Simulation summary

Q: What does ωB97M-V//ωB97X-D3(BJ) give for gaseous SiH(NEt2) (name: (diethylamido)hydridosilicon) (remark: not checked against measurements)?
A: The vertical ionization energy is 8.33 eV and the adiabatic ionization energy is 7.86 eV.

Task: estimate the PBE0-D3(BJ)//ωB97X-D3(BJ) result for gaseous ZrF(NMe2)2 (name: bis(dimethylamido)fluorozirconium) (remark: not checked against measurements).
Answer: vertical ionization energy 5.92 eV, adiabatic ionization energy 5.83 eV, vertical electron affinity 0.15 eV, adiabatic electron affinity 0.22 eV and anion vertical detachment energy 0.22 eV

Q: What does ωB97M-V//ωB97X-D3(BJ) give for gaseous WCpH (name: (cyclopentadienyl)hydridotungsten) (remark: not checked against measurements)?
A: The vertical ionization energy is 6.47 eV, the adiabatic ionization energy is 6.31 eV, the vertical electron affinity is 0.71 eV, the adiabatic electron affinity is 0.77 eV and the anion vertical detachment energy is 0.75 eV.

Q: What does B2GP-PLYP-D3(BJ)//ωB97X-D3(BJ) give for gaseous RhCl(CO)2 (name: dicarbonylchlororhodium) (remark: not checked against measurements)?
A: The vertical ionization energy is 9.74 eV, the adiabatic ionization energy is 9.57 eV, the vertical electron affinity is 1.95 eV, the adiabatic electron affinity is 2.46 eV and the anion vertical detachment energy is 3.00 eV.